DFT results

Within r²SCAN+rVV10, Y2O3 (P21/m, #11) (remark: doubtful: it includes the strain energy of another functional's geometry) is found to have an energy relative to the Ia-3 structure of 65.57 meV/atom.
Within PBEsol+D3, In2O3 (Pnma) (remark: doubtful: it includes the strain energy of another functional's geometry) is found to have an energy relative to the Ia-3 structure of 198.5 meV/atom.
La2O3 (P6/mmm, #191) was studied in r²SCAN, where its energy relative to the Ia-3 structure equals 261.1 meV/atom.
Gd2O3 (P-4m2) was studied in r²SCAN (remark: doubtful: it includes the strain energy of another functional's geometry), where its energy relative to the Ia-3 structure equals 234.4 meV/atom.